First-principles data

At the HSE06 + one-dimensional multiphonon theory level, F<sub>O</sub>–In<sub>Hf</sub> in baddeleyite-type hafnia (3-fold Hf-coordinated O site, mean distance 2.08 Å, total magnetic moment 1 μB for q = +1 and 0 μB for q = 0) (remark: the host also self-traps holes; from an extrapolated curve; such values missed their lab check badly, and real capture can be far faster) shows a direct multiphonon capture cross-section at 300 K (hole capture at charge 0) of 6.2e-16 cm², a direct multiphonon capture cross-section at 150 K (hole capture at charge 0) of 9.9e-17 cm², a direct multiphonon capture cross-section at 450 K (hole capture at charge 0) of 1.5e-15 cm², a direct multiphonon capture coefficient at 300 K (hole capture at charge 0) of 4.1e-09 cm³/s and an activation energy of the capture cross-section near 300 K (hole capture at charge 0) of 0.06 eV.
According to HSE06 + one-dimensional multiphonon theory, Tc<sub>Al</sub> in corundum (aluminum oxide) (spin-polarized, total moment 2 μB at charge state +2 and 3 μB at charge state +1) (remark: such values missed their lab check badly, and real capture can be far faster) has a direct multiphonon capture cross-section at 300 K (hole capture at charge +1) of 2.4e-18 cm², a direct multiphonon capture cross-section at 150 K (hole capture at charge +1) of 3.3e-19 cm², a direct multiphonon capture cross-section at 450 K (hole capture at charge +1) of 5.5e-18 cm², a direct multiphonon capture coefficient at 300 K (hole capture at charge +1) of 1.9e-11 cm³/s and an activation energy of the capture cross-section near 300 K (hole capture at charge +1) of 0.06 eV.
At the DD-r2SCAN + one-dimensional multiphonon theory with HSE06 coupling level, Al<sub>Ti</sub> in antiferrodistortive STO (spin-polarized, total moment 2 μB at charge state +1 and 1 μB at charge state 0) (remark: one charge is never the lowest (negative U); the carrier changes its orbital on the way; depends on the cell's size; may include a distortion of the host itself; from an extrapolated curve; such values missed their lab check badly, and real capture can be far faster) shows a direct multiphonon capture cross-section at 300 K (hole capture at charge 0) of 4.3e-15 cm².
At the HSE06 + one-dimensional multiphonon theory level, N<sub>C</sub>–N<sub>i</sub> in 4H-silicon carbide (at the h site of C, total magnetic moment 1 μ_B for q = +1 and 0 μ_B for q = 0, metastable configuration for q = +1) (remark: such values missed their lab check badly, and real capture can be far faster) shows a direct multiphonon capture cross-section at 300 K (hole capture at charge 0) of 2.3e-16 cm², a direct multiphonon capture cross-section at 150 K (hole capture at charge 0) of 3.3e-16 cm², a direct multiphonon capture cross-section at 450 K (hole capture at charge 0) of 1.9e-16 cm², a direct multiphonon capture coefficient at 300 K (hole capture at charge 0) of 2.1e-09 cm³/s and an activation energy of the capture cross-section near 300 K (hole capture at charge 0) of -0.01 eV.